Computed values

## La₄Se₃SCl₄ (Pm, No. 6), +2.4% biaxial strain in the (001) plane, other dimensions held
GGA-PBEsol results
remark: without LO-TO splitting
top optical phonon: 230 cm-1

## PtAu (P63/mmc)
HISS results
density of states within about 0.2 eV of the Fermi level: 0.364 states/eV per atom
mean Fermi velocity: 9.826 10⁵ m/s

## Cu₃Sn (P6₃/mmc, No. 194), +1% biaxial strain in the (0001) plane
HSE results
lowest optical phonon at the zone centre (negative if imaginary): 83.12 cm⁻¹

## beta-InCl (Cmcm, No. 63)
HSE results
density: 3.999 g/cm³
mean distance to the nearest neighbour: 2.823 Å
lattice constant a: 4.411 Å
lattice constant b: 12.63 Å
lattice constant c: 4.480 Å
mean distance from the Cl site to its 5 nearest neighbours: 3.119 Å
experiment: density 4.18 g/cm³ (red, 298 K)

## Mg2NiCu (Fm-3m)
GGA-PBEsol results
energy of formation: -0.09 eV/atom

## Be2ZnCdTe4 (Pm)
r²SCAN results
mean distance from the Te site to its first shell of neighbours: 2.589 Å

## SmIr2Sn2 (I4/mmm)
HSE results
net moment: 1.21 μB/atom

## CdRhNiTl (F-43m)
rMS-RPBEl results
calculated band gap: 0.00 eV

## GaAl6As7 (I-4m2)
GGA-PBEsol results
remark: without LO-TO splitting
top optical phonon: 387 cm-1

## Li₂BaP₂ (I4/mmm, No. 139)
SCAN+rVV10 results
calculated band gap: 0.47 eV

## Zr₃HfN₂ (Amm2, No. 38)
r²SCAN results
volume: 15.9 Å³/atom

## CrB-type YSi (Cmcm, No. 63), +0.8% uniaxial strain along [100]
PET-OMat-S (machine-learned potential) results
remark: without LO-TO splitting
top optical phonon: 336 cm-1